First-principles data

[a constant relaxation time in r2SCAN with spin-orbit coupling] nantokite (CuCl), temperature: 600, doping: 21: Seebeck coefficient with 10²¹ holes per cm³ at 600 K from the bands alone = 194 μV/K